Simulation summary

rigid-ion Morse (force field) predicts that anatase-type ZrO₂ (I4₁/amd) has an energy relative to the P21/c phase of 43.11 meV/atom.